Within r2SCAN+SOC, the (100) surface of MgLa2N2 (I4/mmm) (9.3 Å film) (remark: doubtful: it includes the strain energy of another functional's geometry) is found to have a γ_surf of 1.19 J/m2.
A Cl-for-O substitution (Cl_{O}) in cubic V₄Co₃CaO₁₂ (Im3̄) (1 out of 24) was studied in PBEsol, where its DOS within ~0.4 eV of E_F equals 0.728 states/eV per atom, its spin polarization ratio near the Fermi energy equals -9.70 %, its net magnetic moment of the simulation cell (spin only) equals 17.08 μB and its highest spin moment of any atom equals 2.264 μB.
Within PBEsol, rhombohedral Ni₃CoFe (R3m) is found to have a S-wave velocity of the polycrystalline material of 3.415 km s⁻¹ and a θ_D from elastic constants of 517.5 K.
Within HISS, the (100) surface of Ti2IrGe2 (C2/m) (8.7 Å film) is found to have a theoretical energy gap of 0.00 eV.
A neutral O vacancy (VO) (site 3 of 3) in monoclinic PtS₂O₈ (C2/m) (33-atom simulation cell, with respect to the elemental phases) was studied in rVV10, where its defect formation enthalpy ΔH_f equals 2.21 eV.
Within PBEsol, orthorhombic ZnCdMg₂O₄ (Cmmm) (remark: doubtful) is found to have a ⟨ε_∞⟩ of 4.617 and a n_∞ (orientational average) of 2.149.
A Sb-for-S substitution (Sb_{S}) (site 1 of 7) in triclinic V₂Mo₂S₇Se (P1) (1 out of 14) was studied in MS-PBEl (remark: doubtful: it includes the strain energy of another functional's geometry), where its substitution energy E_sub equals 1.81 eV.
Within PBEsol, the (110) surface of tetragonal Au₄PtSc₅ (P4/mmm) (7.1 Å thick film) (remark: doubtful) is found to have a DOS within ~0.2 eV of E_F of 0.993 states/eV per atom.
Within PET-OMat-S (machine-learned potential), an Y-for-Ti substitution (YTi) in B11 AgTi (P4/nmm) (1 out of 16) is found to have a substitution energy E_sub of 0.70 eV.
A W-for-Hf substitution (WHf) (site 2 of 2) in hexagonal SnHf₄AsN₂ (P6̄m2) (1 out of 16) was studied in r2SCAN+rVV10, where its DOS within ~0.4 eV of E_F equals 0.357 states/eV per atom.
Within PBEsol, the (101̄0) surface of rhombohedral Ni₃Co (R3̄m) (5.6 Å thick film) is found to have a work function Φ of 4.87 eV.
The (100) surface of tetragonal SnRh₂Fe (I4/mmm) (4.1 Å thick film) was studied in HSE06, where its theoretical energy gap equals 0.00 eV.
Within PBEsol, the (101̄0) surface of hexagonal InAuNi₂ (P6mm) (5.8 Å thick film) (remark: doubtful) is found to have a DOS within ~0.2 eV of E_F of 0.802 states/eV per atom.
Within r2SCAN, orthorhombic In₂CrSe₂S₂ (Imma) is found to have a formation energy of -0.76 eV atom⁻¹.
Within r2SCAN, orthorhombic Ag₂SiS₃ (Cmc2₁) is found to have a m_h* (harmonic average over directions) of 0.984 m0.
Within HISS, the (101̄1) surface of Gadox (gadolinium oxysulfide) (11.8 Å thick film) is found to have an ionization potential of 2.60 eV.
Within PET-OMAD-S+D3(BJ) (machine-learned potential), a two-dimensional structure of trigonal In₂Ca₂S₅ (P3̄m1) (2 layers thick) is found to have a cleavage energy of 0.44 J/m2.
A neutral Mg vacancy (VMg) in tetragonal MgK₂Cl₂I₂ (I4/mmm) (35-atom simulation cell) was studied in r2SCAN, where its average outward breathing displacement of the defect's nearest neighbours equals 0.104 Å and its maximum host-atom displacement equals 0.184 Å.
Within HSE06, the (010) surface of monoclinic ordered Ga₂Se₁.₅Te₁.₅ (Cm) (4.0 Å thick film) is found to have a theoretical energy gap of 2.34 eV.
orthorhombic Mn₂MoB₄ (Immm) was studied in HISS, where its DOS within ~0.2 eV of E_F equals 0.205 states/eV per atom, its spin polarization ratio near the Fermi energy equals 12.71 % and its highest spin moment of any atom equals 3.108 μB.
trigonal diniobium carbide (Nb₂C) (P3̄m1) was studied in HSE06, where its theoretical energy gap equals 0.00 eV. In experiments on NbC0.5 (alloy, orthorhombic), the band gap is 0 eV (a metal, no gap).
Within PBEsol, a Ru-for-Cu substitution (RuCu) in stannite copper cadmium tin selenide (I4̄2m) (1 out of 8) is found to have a theoretical HOMO-LUMO gap of 0.000 eV.
Sb substituting for In in wurtzite InP (P63mc) (1 in 24) was studied in GW (G0W0@PBE), where its theoretical HOMO-LUMO gap equals 0.503 eV.
Within r2SCAN, Ta5WTiC7 (R3m) is found to have a DOS within ~0.4 eV of E_F of 0.317 states/eV per atom.